Computed values

formula	case	theory	remark	result
ZrAl3-type Pd₃Tl	r2SCAN-optimized geometry	HSE06 + Boltzmann transport with a constant relaxation time	the same calculation in r2SCAN missed its lab check on Hall coefficients for a constant mean free path	normal Hall coefficient at 295 K (low field along a, negative for n-type conduction) 9.27 ×10⁻¹⁰ m³/C; ordinary weak-field Hall coefficient at 295 K with the field along the c axis (negative for electron-like carriers) 0.356 ×10⁻¹⁰ m³/C; ordinary Hall effect (OHE) coefficient averaged over orientations at 295 K (weak field, negative for electrons) 6.30 ×10⁻¹⁰ m³/C
gaseous SnMe3Ph	name: trimethyl(phenyl)tin	B2GP-PLYP-D3(BJ)//ωB97X-D3(BJ)	not checked against measurements; the ion is at best metastable	adiabatic EA -0.59 eV; E(neutral) − E(anion) at the anion's equilibrium geometry 0.67 eV